Calculated properties

GaP (gallium phosphide) in F-43m, Ga vacancy at the P-type core of the pure-edge Lomer dislocation, Burgers vector 1/2⟨110⟩, line along ⟨110⟩, glide plane (001), core structure: 5/7 ring, one defect per 15.4 Å of line by r²SCAN (remark: this method missed its lab check in Si; may be much too strong, as the cell's other dislocations add to the shear; includes the potential of a charged line, which depends on the cell; the crystal between the cell's cores is strongly sheared) → defect–dislocation interaction energy at EF = Eg/2 above the VBM, attraction counted as positive, charge -1 at the core and -2 in bulk 2.18 eV, Eb to the dislocation (q = -1, Eb > 0 attractive) 2.52 eV, Eb to the dislocation (q = -2, Eb > 0 attractive) 1.97 eV, Eb to the dislocation (q = -3, Eb > 0 attractive) 2.21 eV